According to rev-vdW-DF2, an ordered monolayer of the alkyne C20H38 (R-C≡CH → RCC* + ½ H2, R = octadecyl) on clean Ir(111) (3.93 molecules/nm², 1 per cell) (remark: not checked against measurements) has a bare-substrate work function of 5.78 eV.

At the rev-vdW-DF2 level, an ordered monolayer of the carboxylic acid C13H23F3O2 (R-COOH → RCOO* + ½ H2, R = 12,12,12-trifluorododecyl) on clean Al(111) (3.63 molecules/nm², 1 per cell) (remark: not checked against measurements) shows a bare-substrate work function of 4.27 eV.